Simulation summary

- BaSr4Au2O8 (space group I4/mmm), La on Ba's site: DD-RSH-CAM (remark: further charges may be stable) charge-state transition level (-/+) referenced to the VBM 3.44 eV, charge-state transition level (-/+) under the CBM 0.96 eV
- melilite-type Sr2MnGe2O7, (100)-oriented surface, outermost layer O, subsurface Sr, from the bulk band edges: DFT-HSE06 electron affinity 3.05 eV
- orthorhombic LaPt2Cu3 intermetallic (space group Cmmm, #65), (001)-oriented surface, outermost layer a half-occupied layer of LaCu2, subsurface Pt2Cu: DFT-r2SCAN out-of-plane displacement of outer lanthanum atoms (positive away from the slab centre) -0.40 Å, out-of-plane displacement of outer copper atoms (positive away from the slab centre) -0.06 Å
- tetragonal Mg3ZnO4 (magnesium zinc oxide) (space group P4/mmm, #123), fluorine substitutional on oxygen, 2g position, fractional coordinates 0, 0, 0.25, growth environment where the defect forms most readily: r2SCAN with HSE06 band edges formation energy at the VBM for charge state +1 -1.80 eV, formation energy at the VBM for charge state 0 2.69 eV
- trigonal BaSr2MgSi2O8 (space group P-3m1, #164), lithium substitutional on strontium, growth conditions most conducive to defect formation: r2SCAN with HSE06 band edges (remark: further charges may be stable) formation energy at the VBM for charge state 0 1.75 eV, formation energy at the VBM for charge state -1 3.09 eV
- tetragonal YPd2B2C (space group I4/mmm, #139), (001)-oriented surface, outermost layer a half-occupied layer of Pd, subsurface B: DFT-r2SCAN electron work function 4.18 eV
- tetragonal CuZn2AlS4 (copper zinc aluminum sulfide) (space group I-42m, #121), sulfur vacancy: r2SCAN with HSE06 band edges unpaired electron count at charge +2 0.00, unpaired electron count at charge 0 0.00, unpaired electron count at charge -1 1, unpaired electron count at charge -2 0.00
- rhombohedral Y3InO6 (yttrium indium oxide) (space group R-3, #148), antisite indium on the yttrium sublattice, growth conditions most conducive to defect formation: r2SCAN with HSE06 band edges (remark: further charges may be stable) E_form (EF at midgap) 0.39 eV